Co1 Pd7 (I4/mmm) by DFT-PBEsol → volume per atom 14.1 A^3/atom
Ca1 Ge1 Pd3 (Imma), constrained to the BaPd₃Ge lattice by r2SCAN+rVV10 → electronic density of states near the Fermi level (within about 0.2 eV) 0.401 states/eV per atom
C2 In1 Mg1 Sc4 (P-6m2) by PET-OMat-S (machine-learned potential) → Hill shear modulus 33.59 GPa, Young's modulus (Voigt–Reuss–Hill average) 85.79 GPa, C11 146.8 GPa, C12 48.90 GPa, C13 20.21 GPa, C33 115.4 GPa
LiNbPt2 (P4/mmm) by DFT-r2SCAN → cell length a 2.878 Å, c-axis lattice parameter 6.979 Å, density 14.08 g/cc, nearest-neighbor distance averaged over all atoms 2.631 Å, minimum first-shell distance around Li 2.579 Å, distance from Li to its farthest first-shell neighbor 2.878 Å
Co2 Ni3 Pt2 (C2/m), +2.4% [010] uniaxial strain by DFT-HSE06 (remark: doubtful: it relaxed to a cell whose proportions differ from the given one's by over 8%) → electronic density of states near the Fermi level (within about 0.2 eV) 0.269 states/eV per atom, degree of spin polarisation around EF -16.53 %, maximum spin magnetic moment on a single atom 2.372 Bohr magnetons, E_strained − E_unstrained 2.920 meV atom⁻¹, σ (uniaxial, tension positive) 3.397 GPa
C4 Si4 Sn1 V1 (Cm) by rMS-RPBEl → net magnetic moment μ 0.10 μB per atom
Co5 Sb5 V4 (I-4) by PET-OMat-S (machine-learned potential) → volume per atom 17.1 A^3/atom
Hg2 Mg1 S5 Zn2 (C222₁) by DFT-HSE06 → volume per atom 22.8 A^3/atom